First-principles data

## W2MgCaO8 in I-4, tetragonal
r²SCAN results
remark: doubtful: the cell is unstable against strain in DFT
bulk elastic modulus: 94 GPa

## Mo4WSe10 in Cm, monoclinic
PET-OMat-S+D3(BJ) (machine-learned potential) results
bulk elastic modulus: 55 GPa

## TaHfGe in P4/nmm, tetragonal
GGA-PBEsol results
bulk elastic modulus: 170 GPa

## FeLuNO in P4/mmm, tetragonal
PET-OMat-S (machine-learned potential) results
bulk elastic modulus: 157 GPa

## InPd2Zr3 in P4/mmm, tetragonal
GGA-PBEsol results
bulk elastic modulus: 118 GPa

## Zn2Hg2CdTe5 in I-4m2, tetragonal
GGA-PBEsol results
bulk elastic modulus: 45 GPa

## AgCsO in I4/mmm, tetragonal
GGA-PBEsol results
bulk elastic modulus: 25 GPa

## SrRuFeO6 in P312
GGA-PBEsol results
remark: doubtful
bulk elastic modulus: 107 GPa

## LuClBr2 in C2/m, monoclinic
rev-vdW-DF2 results
bulk elastic modulus: 12 GPa

## GaBP2 in Cmmm, orthorhombic
PET-MAD-S 1.6 (machine-learned potential) results
bulk elastic modulus: 107 GPa

## Sc3TaNb2C6 in C2/m
PET-MAD-S 1.6 (machine-learned potential) results
bulk elastic modulus: 213 GPa

## InAu3Pd in Cmcm, orthorhombic
MACE-MPA-0 (machine-learned potential) results
bulk elastic modulus: 115 GPa

## Sc2KRbAs2O in I4mm, tetragonal
SevenNet-l3i5 (machine-learned potential) results
bulk elastic modulus: 35 GPa

## InSbTe4 in C2/m
GGA-PBEsol results
bulk elastic modulus: 54 GPa

## Rh3Ti2 in I4/mmm, tetragonal
GGA-PBEsol results
bulk elastic modulus: 212 GPa

## AlAgSr2 in P21/m, monoclinic
PET-OMat-S (machine-learned potential) results
remark: doubtful: it relaxed to a cell whose proportions differ from the given one's by over 8%
bulk elastic modulus: 27 GPa

## Al8Ir4CuFe in Pmmm, orthorhombic
PET-OMat-S (machine-learned potential) results
bulk elastic modulus: 160 GPa

## zinc metastannate in R32, rhombohedral
rigid-ion Morse (force field) results
bulk elastic modulus: 160 GPa

## germanium carbide in P42/mnm, tetragonal
r²SCAN results
remark: doubtful
bulk elastic modulus: 174 GPa

## Zn2MoTiZr2 in Cmmm, orthorhombic
r²SCAN results
bulk elastic modulus: 125 GPa

## Ag3Pt2Pd3 in Amm2, orthorhombic
EAM (force field) results
bulk elastic modulus: 163 GPa

## Ga2PtIrBa in P4/nmm, tetragonal
GGA-PBEsol results
bulk elastic modulus: 104 GPa

## FeRh4ZnIn2 in P4/mmm
r²SCAN results
bulk elastic modulus: 188 GPa

## Ir3Sc4 in R-3m, rhombohedral
PET-OMat-S (machine-learned potential) results
bulk elastic modulus: 127 GPa